[DFT-r2SCAN] Ru (P63/mmc), ordered alloy with Os on 1 of 16 Ru sites, neutral Ru15Os cell of symmetry P-6m2, in tension along [0001], other stresses relaxed: true tensile stress σ at ε = 10.4% = 44.7 GPa, true tensile stress σ at ε = 10.9% = 44.4 GPa, true tensile stress σ at ε = 12.5% = 43.7 GPa, true tensile stress σ at ε = 15% = 41.5 GPa